| crystal | space group | system | functional | remark | VBM depth below vacuum [eV] | experimental value |
|---|---|---|---|---|---|---|
| B1 PbTe | - | (001) facet, 16.1 Å thick | PBEsol | - | 4.59 | PbTe (Fm-3m): ionisation energy = 5 eV (sum of gap and electron affinity) |
| tetragonal AlO4Ta | I4_1md, No. 109 | (110) facet, 4.6 Å thick | PBE | - | 8.01 | - |
| Mg2SSe | P3m1 | (11-20) surface, 8.3 Å film | HSE06@PBE | - | 7.05 | - |
| monoclinic AlAs2In2P | Cm, No. 8 | (010) facet, 6.3 Å thick | r2SCAN | - | 5.43 | - |
| monoclinic Ge4Se3Sn2Te3 | Cm, No. 8 | (010) facet, 18.8 Å thick | PBEsol | - | 4.49 | - |
| orthorhombic ClKO3 | Pnma, No. 62 | (100) facet, 6.9 Å thick | r2SCAN | - | 6.86 | - |
| orthorhombic MgNb2O5 | Cmcm, No. 63 | (001) facet, 9.8 Å thick | PBEsol | - | 4.70 | - |
| Pb3SnI8 | P2/m | sheet, 1 layer | PBE+D3 | - | 6.05 | - |
| half-Heusler NiSiTi | - | (110) facet, 7.8 Å thick | PBE | - | 4.06 | - |
| 3C-CSi | F-43m, No. 216 | (110) facet, film thickness: 4.6 Å, termination: H | r2SCAN+D3(BJ) | - | 5.45 | - |
| In4GaP5 | Imm2 | (100) surface, 8.2 Å film | PBEsol | - | 5.25 | - |
| rhombohedral AsBiSiZn | R3m, No. 160 | (11-20) facet, 4.2 Å thick | vdW-DF-C09 | - | 4.87 | - |
| tetragonal BGeLiO4 | I-4, No. 82 | (100) facet, 6.8 Å thick | PBEsol | - | 5.80 | - |
| rhombohedral BiNaS2 | R-3m, No. 166 | (11-20) facet, 6.0 Å thick | PBE | - | 4.46 | - |
| trigonal AlGaInP3 | P3m1, No. 156 | (11-20) facet, 7.9 Å thick | r2SCAN | - | 5.73 | - |
| tetragonal Pb3S2Se | I4/mmm, No. 139 | (110) facet, 12.0 Å thick | PBEsol | - | 4.39 | - |
| cubic HfOS | P2_13, No. 198 | (001) facet, 11.3 Å thick | LDA | - | 5.38 | - |
| monoclinic Cs2Rb2S3Se3 | Cm, No. 8 | (010) facet, 8.0 Å thick | LDA | - | 4.34 | - |
| O2Si | - | (100) film, approx. thickness 8 Å, S instead of the outermost O | PBEsol | - | 4.18 | - |
| orthorhombic N2Na3O6P | Imm2, No. 44 | (010) facet, 10.5 Å thick | revPBE | - | 4.99 | - |
| γ-N5P3 | - | (100) facet, 5.2 Å thick | LAK | - | 6.99 | - |
| Al5P3As2 | Imm2 | (100) surface, 5.9 Å film | PBEsol | - | 5.46 | - |
| rhombohedral AlN4Sc3 | R-3m, No. 166 | (11-20) facet, 4.7 Å thick | PBE | - | 3.44 | - |
| PbSeO3 | P21/m | (001) surface, 12.8 Å film | r2SCAN | - | 5.95 | - |
| rhombohedral Al2SeTe | R3m, No. 160 | sheet, number of layers: 3 | PBE+SOC | doubtful | 4.64 | - |
| CdI2-type HfS2 | - | sheet, 1 monolayer | LAK | - | 6.82 | - |
| MoS2 | - | sheet | PBEsol | - | 5.97 | - |
| rhombohedral Ge2SiSn | R3m, No. 160 | (11-20) facet, film thickness: 6.2 Å, termination: H | PBE | - | 4.66 | - |
| CdMgSTe | P3m1 | (11-20) surface, 6.5 Å film | PBE+D3 | - | 5.63 | - |
| w-BN | P6_3mc, No. 186 | (10-10) facet, 11.1 Å thick | HSE06@PBE | - | 7.28 | - |
| AlH3 | Pnnm | (010) surface, 7.3 Å film | HSE03 | doubtful: the cells may differ in a second way, such as a distortion that only some of them made, so their differences needn't come from the stated change | 7.71 | - |
| cubic Na2S | Fm-3m, No. 225 | (110) facet, 20.3 Å thick | r2SCAN | - | 4.81 | - |